A Ga atom (neighbours O at 1.83, 1.83, 1.84 and 1.89 Å; nearest metal Zn at 2.94 Å; 2.18 Å from the defect) at an O vacancy (charge +2; the missing O was bonded to 3 In and 1 Ga; nearest metals Ga at 2.2 Å, In at 2.2 Å, In at 2.3 Å, In at 2.6 Å and Ga at 3.4 Å) in amorphous InGaZnO4 was studied in DFT-r2SCAN (remark: not checked against measurements; a learned potential made the glass; without the cell's charged background, about 0.2 eV higher per unit of positive charge; with the core hole its sign may differ), where its initial-state Ga 1s core-level shift (CLS) from the mean Ga binding energy in the defect-free film equals 0.81 eV and its ΔEB(Ga 1s, initial state) with respect to the same site in the defect-free cell equals 0.49 eV.